r2SCAN+rVV10 predicts that a Pbcn HfO2 (010) slab in vacuum (4 cation layers) (indexed on a 4.9 × 5.7 × 5.2 Å cell, bare) (remark: not checked against measurements) has a surface stress along the cell's 4.90 Å edge (positive if tensile) of 1.02 N/m, a surface stress perpendicular to the cell's 4.90 Å edge (positive if tensile) of 3.39 N/m and a magnitude of the shear surface stress along the cell's 4.90 Å edge of 4.63 N/m.